First-principles data

rVV10 predicts that ordered W0.25Mo0.75O3 in Pm (+1.2% (001) biaxial strain) has a strain energy of 2.657 meV atom⁻¹ and a mean in-plane normal stress in the tension-positive convention of 2.662 GPa. rVV10 gives Ge2Sc2Te5 in P-3m1 (+1.2% (0001) biaxial strain) a strain energy of 2.091 meV atom⁻¹ and a mean in-plane normal stress in the tension-positive convention of 0.923 GPa. PET-OMat-S (machine-learned potential) gives CdSeTe2Zn2 in Cm ((010) biaxial strain, ε∥ = +2.4%, ε⊥ = 0) a strain energy of 10.24 meV atom⁻¹ and a mean in-plane normal stress in the tension-positive convention of 2.191 GPa. PBE gives Ba2TiPbO6 (barium titanium lead oxide) in Amm2 ((001) biaxial strain, ε∥ = +1.5%, ε⊥ = 0) a strain energy of 5.042 meV atom⁻¹ and a mean in-plane normal stress in the tension-positive convention of 3.594 GPa. PET-OMat-S (machine-learned potential) gives Co3Cu intermetallic in P-3m1 ((11-20) biaxial strain, ε∥ = +1.5%, ε⊥ = 0) a strain energy of 5.828 meV atom⁻¹ and a mean in-plane normal stress in the tension-positive convention of 5.486 GPa. PBE predicts that Ga3AlAs2Sb2 in R3m (+2.25% biaxial strain in the (0001) plane, other dimensions held) has a strain energy of 9.866 meV atom⁻¹ and a mean in-plane normal stress in the tension-positive convention of 2.574 GPa. PET-OMAD-S (machine-learned potential) gives Cu2O (copper oxide) in R-3m (under uniaxial strain of +1.2% in the [1-100] direction) a strain energy of 0.053 meV atom⁻¹ and a longitudinal stress in uniaxial tension (+) or compression (−) of 0.058 GPa. rigid-ion Morse (force field) gives Ba2SrTi3O9 (barium strontium titanium oxide) in P4/mmm (-4.5% axial strain along [100] at fixed cross-section) a strain energy of 21.69 meV atom⁻¹ and a longitudinal stress in uniaxial tension (+) or compression (−) of -13.27 GPa. PBE predicts that AlIn2P2Sb in I-4m2 (+1.5% (001) biaxial strain) has a strain energy of 2.959 meV atom⁻¹ and a mean in-plane normal stress in the tension-positive convention of 1.165 GPa. PET-OMAD-S (machine-learned potential) predicts that InAuS3 (indium gold sulfide) in C2/c (+1.2% (100) biaxial strain) has a strain energy of 1.058 meV atom⁻¹ and a mean in-plane normal stress in the tension-positive convention of 0.657 GPa. GFN1-xTB (tight binding) predicts that Pb5Se3Te2 in C2/m (+0.5% biaxial strain in the (001) plane) has a strain energy of 0.593 meV atom⁻¹ and a mean in-plane normal stress in the tension-positive convention of 0.681 GPa. PET-MAD-S 1.6 (machine-learned potential) predicts that Ba2Zr6BCl17 in I4/m (-2.4% biaxial strain in the (110) plane) has a strain energy of 6.020 meV atom⁻¹ and a mean in-plane normal stress in the tension-positive convention of -1.566 GPa. MACE-MPA-0 (machine-learned potential) gives PtNi5 intermetallic in Cmmm (+2% axial strain along [001] at fixed cross-section) a strain energy of 4.157 meV atom⁻¹ and a longitudinal stress in uniaxial tension (+) or compression (−) of 5.559 GPa. PBE predicts that Ba3SnTi2O9 (barium tin titanium oxide) in P4/mmm (-0.5% (100) biaxial strain) has a strain energy of 0.643 meV atom⁻¹ and a mean in-plane normal stress in the tension-positive convention of -1.535 GPa. PBE gives a free-standing 2D crystal of Mg2SnBr6 (magnesium tin bromide) (strained -1.6% along both in-plane axes) a strain energy of 2.687 meV atom⁻¹ and an average in-plane stress (tensile positive) of -0.594 N/m. PBE predicts that GeHfN4Si in Cm (-1.2% (001) biaxial strain) has a strain energy of 4.207 meV atom⁻¹ and a mean in-plane normal stress in the tension-positive convention of -4.908 GPa. PBEsol predicts that rock-salt SrS in Fm-3m (+2.4% biaxial strain in the (110) plane) has a strain energy of 8.990 meV atom⁻¹ and a mean in-plane normal stress in the tension-positive convention of 2.392 GPa. r2SCAN gives ordered Mg0.5Cd0.5Se0.25Te0.75 in Cm (under uniaxial strain of +1.6% in the [001] direction) a strain energy of 0.959 meV atom⁻¹ and a longitudinal stress in uniaxial tension (+) or compression (−) of 0.629 GPa. PET-OMat-S+D3(BJ) (machine-learned potential) gives BaNCSCl in P21/m (+1.5% uniaxial strain along [010]) a strain energy of 0.376 meV atom⁻¹ and a longitudinal stress in uniaxial tension (+) or compression (−) of 0.332 GPa. PW91 gives In2GaAlSbAs3 in Pmm2 (-1% uniaxial strain along [010]) a strain energy of 0.641 meV atom⁻¹ and a longitudinal stress in uniaxial tension (+) or compression (−) of -0.750 GPa. PET-MAD-S 1.6 (machine-learned potential) predicts that Ga2AlP3 in I-4m2 (+2% biaxial strain in the (110) plane, other dimensions held) has a strain energy of 8.884 meV atom⁻¹ and a mean in-plane normal stress in the tension-positive convention of 3.326 GPa. PBEsol predicts that CuAu-I ordered In0.5Ga0.5As in P-4m2 ((001) biaxial strain, ε∥ = +1.6%, ε⊥ = 0) has a strain energy of 5.136 meV atom⁻¹ and a mean in-plane normal stress in the tension-positive convention of 2.033 GPa. bond-order (force field) gives CdZn2Te3 (cadmium zinc telluride) in C222_1 ((100) biaxial strain, ε∥ = +2.25%, ε⊥ = 0) a strain energy of 9.144 meV atom⁻¹ and a mean in-plane normal stress in the tension-positive convention of 2.094 GPa. PBEsol gives CoNi2Si6 (cobalt nickel silicide) in P-3m1 (under uniaxial strain of -2.4% in the [0001] direction) (remark: doubtful) a strain energy of 7.588 meV atom⁻¹. PBEsol predicts that SiC7 in P-43m (+2.4% biaxial strain in the (001) plane) has a strain energy of 18.62 meV atom⁻¹ and a mean in-plane normal stress in the tension-positive convention of 18.02 GPa. MACE-MPA-0+D3(BJ) (machine-learned potential) gives ordered In0.5Ga0.5P0.5As0.5 in Pmm2 (+1.5% (001) biaxial strain) a strain energy of 2.592 meV atom⁻¹ and a mean in-plane normal stress in the tension-positive convention of 1.126 GPa. SevenNet-l3i5 (machine-learned potential) gives Ag3Cu2Cl5 (silver copper chloride) in C2/m (-1% (010) biaxial strain) a strain energy of 0.374 meV atom⁻¹ and a mean in-plane normal stress in the tension-positive convention of -0.251 GPa. PBE+D3 gives In2GaAs3 in I-4m2 (+3% biaxial strain in the (001) plane) a strain energy of 11.16 meV atom⁻¹ and a mean in-plane normal stress in the tension-positive convention of 2.094 GPa. PBE gives Ni8GeSi7 in Pm (+1.5% uniaxial strain along [100]) (remark: doubtful) a strain energy of 1.344 meV atom⁻¹. PBEsol predicts that Au4InBi intermetallic in R3 (-3% (0001) biaxial strain) (remark: doubtful) has a strain energy of 17.63 meV atom⁻¹. PET-MAD-S 1.6 (machine-learned potential) gives ordered Hf0.5Zr0.5Si0.5Ge0.5 in Pm (+2% (001) biaxial strain) a strain energy of 9.314 meV atom⁻¹ and a mean in-plane normal stress in the tension-positive convention of 4.101 GPa. PET-MAD-S 1.6 (machine-learned potential) gives NbHf3O8 (niobium hafnium oxide) in C222 (under uniaxial strain of +0.8% in the [100] direction) a strain energy of 0.360 meV atom⁻¹ and a longitudinal stress in uniaxial tension (+) or compression (−) of 1.046 GPa.